Computed values

Q: What does r2SCAN+D3(BJ) give for F substituting for O (next to 2 Al and 1 Ti) in Al4TiGeO10 (Amm2) (1 in 30)?
A: The total magnetization of the cell is 1 μB and the largest on-site spin moment is 0.654 μB.